Calculated properties

formula; case; method; remark; IP (average of both sides) [eV]; electron affinity averaged over both surfaces [eV]; calculated band gap E_g (counting any surface states) [eV]
slab model of the monoclinic ZrO2 (-101) surface (P21/c, free-standing, 8 cation layers); at +3% biaxial strain, bare; one-shot HSE06 on r²SCAN+rVV10 orbitals and geometries; "not checked against measurements; the k-mesh can miss a band edge"; 7.29; 1.68; 5.61